Calculated properties

Formula, Symmetry, Theory, Result
Na2Mg2SbP, "P4mm, #99", r2SCAN, electron effective mass for density of states calculations 0.31 m0; electron effective density of states (Nc) at 300 K 4.4e+18 cm⁻³; energy separation between the two lowest conduction bands 1.09 eV; hole effective mass 0.54 m0; hole DOS effective mass 4.2 m0; effective density of states in the valence band at 300 K 2.2e+20 cm⁻³
CaMgAu6, P4/mmm, r2SCAN, plasma energy ħω_p 7.18 eV; rms band velocity at the Fermi level 10.5 ×10⁵ m/s; figure of merit ρ0λ 10.4 ×10⁻¹⁶ Ω m²; minimum plasma frequency 7.12 eV; max. plasma freq. 7.30 eV; ρ × λ (best axis) 10.0 ×10⁻¹⁶ Ω m²
Hf2AsPS2, Imm2, r2SCAN, Bader volume averaged over Hf sites 12.4 Å³; Bader volume averaged over As sites 21.6 Å³; Bader volume averaged over P sites 20.9 Å³; Bader volume averaged over S sites 21.1 Å³
KSnVSe4, "Pm, #6", r2SCAN+rVV10 shifted to the HSE06 gap, calculated absorption threshold measured from the band-gap energy 0.18 eV; direct absorption onset at α = 10 μm⁻¹ 1.67 eV; optical absorption coefficient for vertical transitions at a wavelength of 589 nm 4.1 per μm; ideal PCE at 0.5 μm absorber thickness (direct transitions only) 27.3 %
EuLu2S3, P-3m1, r2SCAN, saturation magnetization 0.65 T; spin polarization at the Fermi level 15 %
Mg2RhBi, P4/mmm, r2SCAN, Rh 4d orbital occupancy per atom 9.0; centre of gravity of the occupied Rh 4d states with respect to the Fermi energy -1.91 eV; Bi 6s orbital occupancy per atom 1.9; centre of gravity of the occupied Bi 6s states with respect to the Fermi energy -11.05 eV; Bi 6p orbital occupancy per atom 3.7; centre of gravity of the occupied Bi 6p states with respect to the Fermi energy -3.11 eV
La3CuIn3, "C2/m, #12", r2SCAN, calculated band gap 0.0 eV
C15H19IN2O2S, P-1, r2SCAN+rVV10, C 2p orbital occupancy per atom 2.8; occupied C 2p band center relative to the valence band maximum -5.06 eV; H 1s orbital occupancy per atom 0.6; occupied H 1s band center relative to the valence band maximum -5.49 eV; O 2p orbital occupancy per atom 4.8; occupied O 2p band center relative to the valence band maximum -4.27 eV
Cu3In2(PO4)4, "P2_1/c, #14", r2SCAN, m*h (11° off [101]) 3.3 m0; hole effective mass along the b axis 6.2 m0; m*h (3° off [10−1]) 16 m0
(NH4)2NaAlF6, Fm-3m, HSE06, calculated Eg^dir 9.07 eV; calculated Eg^SOC 9.06 eV
UHTe2, "R3m, #160", r2SCAN+rVV10, modulus of the U atomic spin moment with SO coupling 1.15 μ_B
C10H10O2, "P-1, #2", r2SCAN+rVV10 shifted to the HSE06 gap, n(0) 1.89; high-frequency dielectric constant 3.58; RI at 589 nm 2.04; zero-frequency electronic birefringence Δn(0) 0.698; birefringence at 589 nm 0.959; direct absorption onset at α = 1 μm⁻¹ 3.14 eV
ErWO4Br, "P-1, #2", r2SCAN, V/N 18 A^3/atom
yttrium sesquisulfide, "P2_1/m, #11", r2SCAN shifted to the HSE06 gap, 589 nm refractive index along an indicatrix axis inclined at 3° to a 2.62; refractive index at 589 nm for light polarized along b 2.64; refractive index at 589 nm for light polarized nearly perpendicular to the ab plane 2.65
Hf2NbGa, "P4/mmm, #123", r2SCAN, closest Hf–Ga contact distance 2.92 Å; closest Hf–Nb contact distance 2.92 Å
K2UNp2S6, "C2/m, #12", r2SCAN+rVV10, EFG tensor eigenvalue Vzz for K -1.41 ×10²¹ V/m²; asymmetry parameter of the electric field gradient at K 0.01; size of the K NMR quadrupolar coupling CQ 2.06 MHz; highest K NQR frequency 1.03 MHz